{"compound": "monoclinic TiMg8Si3S16", "space_group": "Pm, no. 6", "method": "PBEsol", "calculated bandgap energy [eV]": 2.00}
{"compound": "monoclinic CdZn2Mg3S3Se3", "space_group": "Cm, no. 8", "method": "r²SCAN", "electron effective mass [m_0]": 0.20}
{"compound": "orthorhombic Hf2TiZr3Ge4", "space_group": "Amm2, no. 38", "method": "r²SCAN", "atomic volume [Å3/atom]": 18.7}
{"compound": "tetragonal CuAuPtFe", "space_group": "I-4m2, no. 119", "method": "MACE-MPA-0 (machine-learned potential)", "elastic modulus C44 [GPa]": 86.27, "Hill-averaged Poisson ratio": 0.350, "polycrystalline longitudinal sound velocity [km/s]": 4.124, "polycrystalline shear wave velocity [km/s]": 1.982, "Debye temperature derived from elastic moduli [K]": 272.3}
{"compound": "cubic VK2Br6", "space_group": "Fm-3m, no. 225", "system": "alternating spin-up and spin-down (111) planes", "method": "vdW-DF-cx", "D(E) averaged from about 0.4 eV below to about 0.4 eV above EF [states/eV per atom]": 0.463, "maximum local spin moment [μ_B]": 1.069}
{"compound": "tetragonal Al2NiIr2CrTi2", "space_group": "P-4m2, no. 115", "method": "LDA", "bulk modulus K [GPa]": 225}
{"compound": "orthorhombic RhTa", "space_group": "Pnma, no. 62", "method": "HSE06", "atomic volume [Å3/atom]": 15.7}
{"compound": "2H-GaP", "system": "under 6 GPa pressure", "measured": "GaP (F-43m) at ambient pressure: hole mass = 0.67 m_e (300 K)", "method": "r²SCAN", "mh* (harmonic average over directions) [m_0]": 0.304}
{"compound": "monoclinic Cu4Zr4Si3Ge", "space_group": "Pm, no. 6", "method": "r²SCAN", "E_form [eV per atom]": -0.70}
{"compound": "tetragonal Sn5GaMg4", "space_group": "P4/mmm, no. 123", "system": "uniaxial ε_[110] = +3%, ε⊥ = 0", "method": "PBEsol", "D(E) averaged from about 0.2 eV below to about 0.2 eV above EF [states/eV per atom]": 0.436, "strain energy per atom [meV/atom]": 3.769, "uniaxial stress σ (positive in tension) [GPa]": 1.662}
{"compound": "trigonal WSSe", "space_group": "P3m1, no. 156", "system": "+0.75% (0001) biaxial strain", "method": "rev-vdW-DF2", "atomic volume [Å3/atom]": 19.5}
{"compound": "hexagonal PtCo4Fe", "space_group": "P6/mmm, no. 191", "system": "+4.5% shear, axes [0001] and [11-20]", "method": "EAM (force field)", "strain energy per atom [meV/atom]": 2.374, "shearing stress (τ) [GPa]": 1.460}
{"compound": "monoclinic Mo2La2C3", "space_group": "C2/m, no. 12", "method": "optB88-vdW", "atomic volume [Å3/atom]": 16.7}
{"compound": "rhombohedral Pb2Nb3Ti3", "space_group": "R32, no. 155", "method": "r²SCAN", "net spin moment [Bohr magnetons per atom]": 0.28}
{"compound": "monoclinic NiPt3Mo", "space_group": "C2/c, no. 15", "method": "PET-OMat-S (machine-learned potential)", "atomic volume [Å3/atom]": 14.6}
{"compound": "LaFeIrSn2", "space_group": "I-4m2", "method": "r²SCAN", "remark": "not the ground state", "D(E) averaged from about 0.2 eV below to about 0.2 eV above EF [states/eV per atom]": 0.663, "spin polarisation in the vicinity of the Fermi level [%]": 3.72, "maximum local spin moment [μ_B]": 2.791}